At the r2SCAN with HSE06 band edges level, the interface between HfSi2 and Si(001), with Te segregated at the interface (remark: this method failed its lab check) shows a Φ_Bn of 0.24 eV and a Φ_Bp of 0.88 eV. At the r2SCAN+rVV10 level, polar orthorhombic ZrO2(110) on top of AlSb(110) shows a work of interfacial separation of 1.12 J/m^2, a minimum interfacial distance of 1.77 Å and an interfacial dipole energy of -1.87 eV. According to r2SCAN+rVV10, TiAl(101) on PtCoO2(01−12) (delafossite structure) (remark: this method failed its lab check) has a work of separation (WoS) of 3.83 J/m^2, a work of adhesion (limited to the metal's work of cohesion) of 3.83 J/m^2 and a Young's contact angle of 29 °. At the r2SCAN+rVV10 level, Ta5Ge3(110) on top of ThN(110) shows a work of interfacial separation of 3.44 J/m^2, a minimum interfacial distance of 2.03 Å and a contact potential difference Φ(film) − Φ(substrate) of 1.10 eV. According to r2SCAN+rVV10, TiAl(101) in contact with monoclinic tungsten trioxide-type WO3(−101) (remark: this method failed its lab check) has a work of separation (WoS) of 1.74 J/m^2, a work of adhesion (limited to the metal's work of cohesion) of 1.74 J/m^2 and a Young's contact angle of 99 °. According to r2SCAN+rVV10, the AgGaSe2(103)/CuAlTe2(103) heterointerface (remark: not checked against measurements) has a hole barrier from the film into the substrate of -0.70 eV and an electron barrier from the substrate into the film of -1.45 eV. According to r2SCAN with HSE06 band edges, the interface between MoRh3 and AlN(000-1) (remark: this method failed its lab check) has a Φ_Bn of 2.34 eV and a Φ_Bp of 3.27 eV. According to r2SCAN+rVV10, InTe(110) on top of RbHoO2(10-14) has a minimum interfacial distance of 2.11 Å and an interfacial dipole energy of 1.81 eV. At the DFT (r2SCAN) level, the interface between Lu and H-terminated diamond(111) shows an interface energy of 0.40 J/m^2. At the DFT (r2SCAN) level, the interface between LaPt5 and diamond(001) shows an interface energy of 4.39 J/m^2. At the r2SCAN+rVV10 level, Ag(111) in contact with Sc-ended aluminium diboride-type ScB2(0001) shows a work of separation (WoS) of 2.85 J/m^2, a work of adhesion (limited to the metal's work of cohesion) of 2.48 J/m^2, a Young's contact angle of 0 ° and an interface distance d_int of 2.56 Å. According to r2SCAN+rVV10 with HSE06 band edges, the ZnTe(110)/SrMg2N2(10-11) heterointerface has a hole barrier from the film into the substrate of -0.09 eV and an electron barrier from the substrate into the film of -1.00 eV. According to r2SCAN+rVV10, TiAl3(001) on top of HfN(100) has a work of interfacial separation of 2.53 J/m^2, a minimum interfacial distance of 2.27 Å and a contact potential difference Φ(film) − Φ(substrate) of 2.14 eV. At the r2SCAN+rVV10 with HSE06 band edges level, the CaZrO3(010)/tetragonal BaTiO3(100) heterointerface shows a hole barrier from the film into the substrate of -0.53 eV and an electron barrier from the substrate into the film of 1.82 eV. At the r2SCAN+rVV10 level, P-3m1 Ba3MgNb2O9(10-12) on I-4 Cu2ZnGeTe4(100) shows a work of interfacial separation of 0.76 J/m^2, a minimum interfacial distance of 1.84 Å and an interfacial dipole energy of -0.57 eV. At the r2SCAN+rVV10 level, P21/c Co2Al9(001) on Pm-3m Pd3Sn(100) shows a work of interfacial separation of 5.15 J/m^2, a minimum interfacial distance of 2.50 Å and a contact potential difference Φ(film) − Φ(substrate) of -0.83 eV.